Computed values

According to PBE+D4, MgCd5S3Se3 (P3m1) has a mean electron effective mass of 0.11 m_e.

At the revPBE level, AlB₅N₆ (Amm2, orthorhombic) shows a mean electron effective mass of 0.93 m_e.